Calculated properties

WAl5 [P6322], Y substituting for W, 1 in 8; PBEsol (remark: doubtful); substitution energy E_sub 1.14 eV
Ga2SSe2 [Imm2], substitutional Te impurity at the Se site, 1 of 18 replaced; r²SCAN+D3(BJ)+SOC (remark: doubtful: it includes the strain energy of another functional's geometry); substitution energy E_sub 0.71 eV